Calculated properties

NbWTe3S, sheet / DFT-LDA (remark: doubtful: it includes the strain energy of another functional's geometry) / enthalpy of mixing from the two-dimensional end members W₂Te₃S and Nb₂Te₃S of the same structure type: 22.31 meV per atom